formula & system & theory & remark & result \\
\hline
reaction Si2H6* → 2 SiH3* on Ni-terminated δ-Ni2Si(100) (axes b < a < c) precovered with 13.4 Si per nm² & lateral cell area: 1.05 nm² & rev-vdW-DF2 & this method missed its lab check on clean surfaces' barriers & activation barrier from the adsorbed reactant 1.26 eV; energy of the transition state relative to the gas-phase reactant 0.81 eV \\
GaP (F-43m) with C on 6.25% of the Ga sites (1.5×10²¹ cm⁻³) & periodic array of neutral dopants, at the undoped r2SCAN lattice, no spin-orbit coupling & HSE06 on r2SCAN geometries & not checked against measurements & calculated mean energy of the minority-spin impurity band in the gap (above the valence band edge) 1.98 eV; calculated bottom of the minority-spin impurity band in the gap (above the valence band edge) 1.40 eV; calculated top of the minority-spin impurity band in the gap (above the valence band edge) 2.13 eV; filling of the minority-spin impurity band in the gap 25 %; share on C of the minority-spin impurity band in the gap 16 %; share on C's neighbors of the minority-spin impurity band in the gap 29 % \\